Computed values

Calculations on WC-type TaN (under uniaxial strain of +2.25% in the [11̄00] direction, other dimensions fixed) with LDA (VWN) yield a calculated E_gap of 0.00 eV. Experiment gives unstrained TaN (ε, hexagonal B35) a band gap of 0 eV (a metal, no gap).

Calculations on InAl₃Sb₄ [P4̄3m] with GW (G0W0 from PBE) yield a calculated E_gap of 1.38 eV.